Calculated properties

compound & space group & case & theory & remark & result \\
\hline
ordered Na$_{0.5}$Li$_{1.5}$Te & P$\bar{4}$m2 & - & DFT-r2SCAN & - & calculated minimum direct band gap 3.049 eV \\
NbAgCo$_{3}$Ni & R3m & - & vdW-DF-cx & - & net magnetic moment μ 0.44 Bohr magnetons per atom \\
PdGaO$_{2}$ & P6$_{3}$/mmc & - & DFT-r2SCAN & - & ρ$_{ph}$(300 K) in the ab plane 3.843 μΩ cm; ρ$_{c}$ (phonon-limited, 300 K) 77.23 μΩ cm; λ$_{ep}$ 0.079; electron MFP at room temperature 45.35 nm \\
Sr$_{4}$Ga$_{6}$O$_{12}$Te & I$\bar{4}$3m & - & DFT-PBEsol & doubtful & orientationally averaged effective hole mass (harmonic average) 6.027 m₀ \\
MgSnS$_{3}$ & R$\bar{3}$ & - & HSE06+D3(BJ) & - & lowest optical phonon frequency at Γ (imaginary shown as negative) 87.95 cm⁻¹ \\
B2NP & P-4m2 & - & LAK & - & ΔH$_{f}$ -0.31 eV atom⁻¹ \\
Hf$_{2}$BTe & R$\bar{3}$m & - & DFT-HSE06 & - & density of electronic states g(E) within roughly 0.2 eV on either side of the Fermi level 0.331 states/eV per atom; mean Fermi velocity ⟨v$_{F}$⟩ 6.384 10⁵ m/s \\
Bi$_{3}$SbSe$_{6}$ & R3m & - & rVV10 & without LO-TO splitting & highest phonon wavenumber at q = 0 (without LO–TO splitting) 182 cm⁻¹ \\
KTl$_{2}$TaO$_{4}$ & Cm & - & DFT-PBEsol & - & lowest optical phonon frequency at Γ (imaginary shown as negative) 22.46 cm⁻¹; mean high-frequency relative permittivity 4.181; orientationally averaged refractive index in the long-wavelength limit 2.045 \\
HfTeF2 & R3m & - & DFT-r2SCAN & without LO-TO splitting & highest phonon wavenumber at q = 0 (without LO–TO splitting) 496 cm⁻¹ \\
ScB$_{4}$N$_{5}$ & I$\bar{4}$m2 & keeping the AlB$_{4}$N$_{5}$ lattice & SG4 & - & lowest optical phonon frequency at Γ (imaginary shown as negative) -103.6 cm⁻¹ \\
Cd$_{2}$Zn & C2/m & - & DFT-r2SCAN & - & lowest optical phonon frequency at Γ (imaginary shown as negative) 35.49 cm⁻¹ \\
Ta$_{6}$O & C2/m & - & optB88-vdW & - & calculated bandgap energy 0.00 eV \\
RbGeSbBr6 & P312 & +2% uniaxial strain along [0001], other dimensions held & optB88-vdW & doubtful: it relaxed to a cell whose proportions differ from the given one's by over 8% & calculated minimum direct band gap 2.659 eV \\
AuAlS$_{2}$ & Pccm & - & rev-vdW-DF2 & - & mean atomic volume 22.1 Å3/atom \\
BaCu$_{2}$TiS$_{3}$Se & P1 & - & DFT-HSE06 & - & calculated bandgap energy 1.92 eV \\
ScAu$_{3}$Al$_{2}$ & P4/mmm & - & RPA@r2SCAN & - & ΔH$_{f}$ -0.50 eV atom⁻¹ \\
ilmenite NiTiO$_{3}$ & - & +1.5% axial strain in the [1$\bar{1}$00] direction & rigid-ion Morse (force field) & not the ground state & elastic strain energy 1.865 meV per atom; longitudinal stress in uniaxial tension (+) or compression (−) 3.811 GPa \\
anti-CdI2-type Ti2O & P-3m1 & +2% uniaxial strain along [1-100], other dimensions held & HISS & - & lowest optical phonon frequency at Γ (imaginary shown as negative) 187.0 cm⁻¹ \\
NbWMo$_{2}$Se$_{8}$ & Pmm2 & - & DFT-r2SCAN & - & calculated bandgap energy 0.00 eV \\
Ac2AlInTe4 & Pm & - & DFT-r2SCAN & - & crystallographic density D$_{x}$ 6.924 g/cc; average nearest-neighbor distance 3.043 Å; lattice parameter a 6.563 Å; lattice parameter b 4.698 Å; lattice constant c 9.167 Å; conventional unit cell angle β 110.2 ° \\
Ca$_{2}$Al$_{2}$Se$_{5}$ & P$\bar{3}$m1 & - & PBEsol+D3(BJ) & - & calculated minimum direct band gap 0.874 eV \\
Cd$_{4}$MgBeS$_{2}$Se$_{4}$ & Cm & - & DFT-PBEsol & - & v$_{L}$ (polycrystal) 4.069 km s⁻¹; aggregate shear-wave velocity V$_{S}$ 1.935 km s⁻¹; Debye temperature derived from elastic moduli 222.9 K \\
NaCa$_{3}$Zn$_{2}$ & P4mm & - & DFT-r2SCAN & - & bulk elastic modulus 20 GPa \\